Calculated properties

## AgPt$_{2}$Zr (I4/mmm)
DFT (r2SCAN) results
nearest-neighbour Pt–Ag distance: 2.86 Å
nearest-neighbour Zr–Pt distance: 2.86 Å

## CrY$_{2}$Rb$_{3}$Se$_{6}$ (C2/m)
r2SCAN+rVV10 results
average Rb Bader charge: 0.78 e
average Y Bader charge: 1.97 e
average Cr Bader charge: 1.32 e
average Se Bader charge: -1.27 e